We ran rev-vdW-DF2//r²SCAN+rVV10 on the reaction [C4H11O3Si]* + Ru(tmm)(CO)3 → [C4H11O3Si]Ru(tmm)(CO)2* + CO (Ru(tmm)(CO)3 = tricarbonyl(trimethylenemethane)ruthenium) at a full inhibitor layer of butyltrihydroxysilane (bound by Si(nBu)(OH)3 → SiC4H11O3* + ½ H2; 5.6 per nm²) on clean (100)-oriented TiN surface (simulation cell cross-section 1.78 nm²) (remark: not checked against measurements; from a constrained structure, not a true saddle; its electronic state is in doubt) and found that its activation barrier relative to the adsorbed state is 8.42 eV.
We ran HSE06 on r²SCAN+rVV10 geometries on wurtzite Ga0.75Sc0.25N with Al on 33.3% of the cation sites (stress-free, one quasi-random Ga20Al16Sc12N48 cell, lowest unconstrained path found for polarization reversal in 48 formula units) and found that its calculated E_g (at the transition state) is 3.8 eV.
When the aqueous conversion of [Pb(C2H2N3)(H2O)3]⁺ (distorted seesaw, singlet, ligand bound by 1 ring N) to [Pb(C2H3N3)(OH)(H2O)]⁺ (trigonal pyramidal, singlet, ligand bound by 1 ring N, protonated at ring N) (balanced by liquid water; ligand, in any protonation state: 1,2,4-triazole) is calculated with r²SCAN-D4/SMD//B3LYP-D4 with no outer waters (remark: not checked against measurements), the ΔG° at 25 °C is 7.4 kJ mol⁻¹.
When the reaction O-Hf(NEtMe)3* + MeNH2 → O-Hf(NHMe)(NEtMe)2* + HNEtMe (co-reactant's ligand exchange; following O-H* + Hf(NEtMe)4 → O-Hf(NEtMe)3* + HNEtMe; the grafted Hf is bonded to one O and one OH of the surface) on α-cristobalite SiO2(101) with 4.9 Q3 silanols (single Si-OH) per nm² (periodic surface cell, 1.63 nm²) is calculated with ωB97M-V//r²SCAN+rVV10 (remark: not checked against measurements; includes a rearrangement after desorption; other bonds change too), the ΔE_des of the gaseous product is -0.46 eV.